Computed values

(10-14) NaNbS2 surface (P63/mmc), terminated by S over S and Na2Nb2 by r²SCAN => surface energy 1.13 J/m2
(111) α-ruthenium tetraphosphide surface, terminated by P over 2 P, P and 2 Ru by r²SCAN => surface energy 1.19 J/m2
(10-10) Zr5Sb3P surface (P63/mcm), terminated by Sb over Zr by r²SCAN => surface energy 1.21 J/m2
(010) SrRhPdBi2 surface (P21/m), terminated by SrRhPdBi2 over SrRhPdBi2 by r2SCAN+rVV10 => surface energy 0.85 J/m2